Calculated properties

With DFT-PBE, we obtain for SnLaLiP2 (No. 47) a volume of 22 Å³ per atom.
With DFT-r2SCAN, we obtain for AlGa2PAs2 (No. 119) a volume of 22 Å³ per atom.